{"compound": "HfSnNO", "space_group": "R3m", "method": "rSCAN", "density of states within about 0.2 eV of the Fermi level [states/eV per atom]": 0.113}
{"compound": "VZrSiGe", "space_group": "Pmm2", "system": "biaxial ε_∥ = -2.4%, (001) plane", "method": "DFT (PBE)", "density of states within about 0.2 eV of the Fermi level [states/eV per atom]": 0.973, "energy relative to the unstrained cell [meV/atom]": 14.31, "mean in-plane stress, positive in tension [GPa]": -5.400}
{"compound": "CoFe3B4", "space_group": "Imm2", "method": "DFT (PBEsol)", "density of states within about 0.2 eV of the Fermi level [states/eV per atom]": 0.591, "spin polarisation near the Fermi level [%]": -55.35, "largest spin moment on one atom [μB]": 1.582}
{"compound": "ordered Ga0.5Al0.5", "space_group": "R-3m", "system": "ε_biax = -3% in the (0001) plane, all other strains zero", "method": "LDA+SOC", "density of states within about 0.2 eV of the Fermi level [states/eV per atom]": 0.388, "mean Fermi velocity [10⁵ m/s]": 14.09}
{"compound": "MoTiTe4", "system": "two-dimensional (2D) nanosheet, uniaxially strained by +1% along a shortest lattice vector", "method": "rev-vdW-DF2", "density of states within about 0.2 eV of the Fermi level [states/eV per atom]": 0.718}
{"compound": "MoYSi", "space_group": "P4/nmm", "system": "at the lattice parameters of YMnSi", "method": "DFT (PBEsol)", "density of states within about 0.2 eV of the Fermi level [states/eV per atom]": 0.888}
{"compound": "W3HfN4", "space_group": "Cmmm", "method": "DFT (PBE)", "density of states within about 0.2 eV of the Fermi level [states/eV per atom]": 0.475}
{"compound": "MoTi2N3", "space_group": "Immm", "method": "vdW-DF-cx", "density of states within about 0.2 eV of the Fermi level [states/eV per atom]": 0.471}